compound & symmetry & theory & result \\
\hline
YGa3 & R-3m & r2SCAN meta-GGA & mean Bader basin volume V$_{Bader}$ of Y 15.9 Å3; mean Bader basin volume V$_{Bader}$ of Ga 20.2 Å3 \\
Cs3US4 & Cmmm & r2SCAN+rVV10 & mean Bader basin volume V$_{Bader}$ of Cs 39.4 Å3; mean Bader basin volume V$_{Bader}$ of U 19.4 Å3; mean Bader basin volume V$_{Bader}$ of S 34.2 Å3 \\
monoclinic C$_{4}$H$_{10}$ClNO$_{2}$ & #14 & r2SCAN+rVV10 & mean Bader basin volume V$_{Bader}$ of C 7.5 Å3; mean Bader basin volume V$_{Bader}$ of H 5.1 Å3; mean Bader basin volume V$_{Bader}$ of O 15.1 Å3; mean Bader basin volume V$_{Bader}$ of N 12.5 Å3; mean Bader basin volume V$_{Bader}$ of Cl 34.1 Å3 \\
orthorhombic Li$_{2}$VO$_{2}$(PO$_{4}$) & #33 & r2SCAN meta-GGA & mean Bader basin volume V$_{Bader}$ of Li 3.1 Å3; mean Bader basin volume V$_{Bader}$ of V 6.7 Å3; mean Bader basin volume V$_{Bader}$ of P 2.8 Å3; mean Bader basin volume V$_{Bader}$ of O 14.3 Å3 \\
LaFe3Ga2 & P6/mmm & r2SCAN meta-GGA & mean Bader basin volume V$_{Bader}$ of La 21.3 Å3; mean Bader basin volume V$_{Bader}$ of Fe 14.7 Å3; mean Bader basin volume V$_{Bader}$ of Ga 16.9 Å3 \\
hexagonal La$_{6}$IrSb$_{2}$ & #189 & r2SCAN+rVV10 & mean Bader basin volume V$_{Bader}$ of La 27.5 Å3; mean Bader basin volume V$_{Bader}$ of Ir 33.4 Å3; mean Bader basin volume V$_{Bader}$ of Sb 40.2 Å3 \\
tetragonal HfPt$_{5}$Si & #123 & r2SCAN meta-GGA & mean Bader basin volume V$_{Bader}$ of Hf 11.3 Å3; mean Bader basin volume V$_{Bader}$ of Pt 18.3 Å3; mean Bader basin volume V$_{Bader}$ of Si 8.0 Å3 \\
orthorhombic Ca$_{6}$PtZn$_{5}$ & #65 & r2SCAN meta-GGA & mean Bader basin volume V$_{Bader}$ of Ca 14.8 Å3; mean Bader basin volume V$_{Bader}$ of Pt 37.4 Å3; mean Bader basin volume V$_{Bader}$ of Zn 31.4 Å3 \\